Computed values

[PET-OMat-S (machine-learned potential)] Pt2ZnSe3 in P-3m1: Voigt–Reuss–Hill shear modulus = 20.85 GPa, polycrystalline Young's modulus (Hill) = 56.55 GPa, elastic constant C11 = 120.6 GPa, elastic constant C12 = 51.55 GPa, elastic constant C13 = 46.34 GPa, elastic constant C33 = 76.32 GPa
[MACE-MPA-0 (machine-learned potential)] Ge2 O8 Si1 Zr1 in P1̄: formation energy from the elements = -2.36 eV per atom
[HSE06@PBE] Nb1 O5 Ta1 in Pm, +2% uniaxial strain along [100], other dimensions held: computed band gap = 3.77 eV
[PBE+D3(BJ)] Ag1 Bi1 In1 in Imm2, -1% uniaxial strain along [010] (remark: doubtful): energy difference ΔE with respect to the unstrained lattice = 0.297 meV/atom